| Crystal | Symmetry | System | Functional | Thermopower of the undoped material at room temperature agreed on by both scattering models [μV K⁻¹] |
|---|---|---|---|---|
| Hg2TeS | I-42d | temperature: 300 | r2SCAN | -75 |